First-principles data

crystal & space group & case & method & γ (relative to bulk and molecular H$_{2}$) [J m-2] \\
\hline
wurtzite SiGe & P63mc & (10-10) surface, 6.8 Å film, hydrogen-capped & r2SCAN & 0.214 \\
Si(001) slab & - & 5.4 Å film, hydrogen-capped & MACE-MPA-0 (machine-learned potential) & 0.513 \\